First-principles data

PBEsol ΔSCF on r²SCAN+rVV10 geometries gives a surface Mo atom (bonded to 10 Mo, and to Al of the adsorbate; 0.1 Å below the adsorbate-free surface's top heavy atom) beside the adsorbed product of the step AlHMe2 → AlMe2* + H* on Mo(110) (clean surface) (areal coverage of 0.89 per square nanometer) (remark: its lab check passed, but had no case like this; the product may have lower forms) a core-level Mo 3d5/2 binding energy (from the Fermi level, calibrated to one measured line) of 227.48 eV and a core-level Mo 3d5/2 binding-energy shift (relative to the substrate's own line) of -0.41 eV.